Formula  System  Theory  Remark  Result
a free-standing (101) film of 5 cation layers cut from tetragonal (P42/nmc) Hf0.5Zr0.5O2  indexed on a 3.6 × 3.6 × 5.2 Å cell, Hf and Zr in alternate planes, with 1 × (O added as a peroxide) on each face per 45 Å² cell  PBEsol on r2SCAN+rVV10 geometries  not checked against measurements; the bare film is only metastable  ΔE per O added as peroxide (from bare film + O2, ΔE < 0 favourable) -0.192 eV
substrate-free ZrO2 film with a thickness of 5 cation layers, cut parallel to the (111) plane of the polar Pca21 crystal  polar axis c, with 4 × (O added as a peroxide) on each face per 46 Å² cell  LDA on r2SCAN+rVV10 geometries  not checked against measurements; includes the effect of the field from its faces' net charge  ΔE per O added as peroxide (from bare film + O2, ΔE < 0 favourable) 0.028 eV
substrate-free HfO2 film with a thickness of 8 cation layers, cut parallel to the (011) plane of the polar Pca21 crystal  polar axis c, with 1 H2O taken up on each face and 1 × (H⁺ taken off on the positive face and H⁺ added on the negative face) per 37 Å² cell  LDA on r2SCAN+rVV10 geometries  not checked against measurements; the bare film is only metastable  energy change per cell on H2O uptake, relative to the bare film (negative if favourable) -5.125 eV
unsupported w-AlN(0001) film (P6_3mc, 6 cation layers)  2×2 cell, with 3 × (OH⁻ added on the positive face and H⁺ added on the negative face) per 33 Å² cell  r2SCAN+rVV10  not checked against measurements; the bare film is only metastable  energy of reaction of the pristine film with H2O, per charge pair formed on its faces (negative if exothermic) -5.610 eV
(001) slab in vacuum with 6 cation layers cleaved from bulk θ-Al2O3 (space group C2/m)  indexed on a 11.8 × 2.9 × 5.6 Å cell, 2×1 cell, with 3 HF taken up on each face per 34 Å² cell  LDA on r2SCAN+rVV10 geometries  not checked against measurements  mean HF uptake energy per molecule, relative to the adsorbate-free film (negative if downhill) -2.429 eV